interstitial O near the interface of HfSiO4 on Si(001), 7.1 Å into the amorphous HfSiO4 from interface 2, the lower (001) face of Si against HfSiO4, bonded to 1 Hf + 1 O at charge 0, bonded to 1 Hf + 1 Si at charge -2
functional: r2SCAN meta-GGA
remark: one site in one model; one charge is only metastable; the same calculation in HSE06 missed its lab check
energy of the 0/-2 charge transition level above the valence-band maximum of silicon: -1.80 eV

N vacancy complexed with OH near the Si$_{3}$N$_{4}$-Si(001) interface, 0.1 Å into the Si from interface 1
functional: TASK
remark: one site in one model; one charge is only metastable; the passivant doesn't stay bonded at the defect; the same calculation in HSE06 missed its lab check
energy of the +2/0 charge transition level above the valence-band maximum of silicon: -0.64 eV
energy of the +1/0 charge transition level above the valence-band maximum of silicon: -1.35 eV
energy of the 0/-1 charge transition level above the valence-band maximum of silicon: 2.60 eV
energy of the 0/-2 charge transition level above the valence-band maximum of silicon: 1.93 eV
energy of the -1/-2 charge transition level above the valence-band maximum of silicon: 1.26 eV

interstitial H in the SiO$_{2}$/Si(110) interface region, 3.0 Å into the amorphous SiO2 from interface 2, bonded to 1 O at charge +1, bonded to 1 Si at charge -1
functional: TASK
remark: one site in one model; a metastable level in HSE06; its rebonding leaves an atom further out short of a bond; the H stays a proton, with its electrons on the stack's own atoms; its depth differs with its charge; the same calculation in HSE06 missed its lab check
energy of the 0/-1 charge transition level above the valence-band maximum of silicon: 0.81 eV